Simulation summary

Formula & Symmetry & Functional & Result \\
\hline
tetragonal InTe₂Tl & I4/mcm & r²SCAN + SOC & spin splitting of the valence band 0.00 meV; valence-band spin-splitting coefficient α 0.00 eV Å; spin-splitting energy ΔE (CB) 0.00 meV; spin-splitting parameter α of the conduction band 0.00 eV Å \\
As₂In₂Sr & P2/m & r²SCAN + SOC & spin splitting of the valence band 0.00 meV; valence-band spin-splitting coefficient α 0.00 eV Å; spin-splitting energy ΔE (CB) 0.00 meV; spin-splitting parameter α of the conduction band 0.00 eV Å \\
C₈H₁₇Cl₄N₃O₄Sn & Ima2 & r²SCAN + SOC & spin splitting of the valence band 3 meV; spin-splitting energy ΔE (CB) 0.00 meV \\
GaPSSe₃ & P1 & r²SCAN + SOC & spin splitting of the valence band 4 meV; valence-band spin-splitting coefficient α 0.15 eV Å; spin-splitting energy ΔE (CB) 0.00 meV; spin-splitting parameter α of the conduction band 0.07 eV Å \\
PtGeS4 & P2/m & r²SCAN + SOC & spin splitting of the valence band 0.00 meV; valence-band spin-splitting coefficient α 0.00 eV Å; spin-splitting energy ΔE (CB) 0.00 meV; spin-splitting parameter α of the conduction band 0.00 eV Å \\
GeAs2O4 & P21/c & r²SCAN + SOC & spin splitting of the valence band 0.00 meV; valence-band spin-splitting coefficient α 0.00 eV Å; spin-splitting energy ΔE (CB) 0.00 meV; spin-splitting parameter α of the conduction band 0.00 eV Å \\
O₇Si₂SrTi & Cmcm & r²SCAN + SOC & spin splitting of the valence band 0.00 meV; valence-band spin-splitting coefficient α 0.00 eV Å; spin-splitting energy ΔE (CB) 0.00 meV; spin-splitting parameter α of the conduction band 0.00 eV Å \\
S₆SiZn₄ & Cc & r²SCAN + SOC & spin splitting of the valence band 0.00 meV; spin-splitting energy ΔE (CB) 0.00 meV \\
AuCa₂P & P2₁/m & r²SCAN + SOC & spin splitting of the valence band 0.00 meV; valence-band spin-splitting coefficient α 0.00 eV Å; spin-splitting energy ΔE (CB) 0.00 meV; spin-splitting parameter α of the conduction band 0.00 eV Å \\
Rb2K3NaF6 & C2/m & r²SCAN + SOC & spin splitting of the valence band 0.00 meV; valence-band spin-splitting coefficient α 0.00 eV Å; spin-splitting energy ΔE (CB) 0.00 meV; spin-splitting parameter α of the conduction band 0.00 eV Å \\
Br₂Rb₅S₄Sb & Amm2 & r²SCAN + SOC & spin splitting of the valence band 2 meV; spin-splitting energy ΔE (CB) 0.00 meV \\
F₁₅OSn₆Ta & Cc & r²SCAN + SOC & spin splitting of the valence band 2 meV; spin-splitting energy ΔE (CB) 31 meV; spin-splitting parameter α of the conduction band 0.11 eV Å \\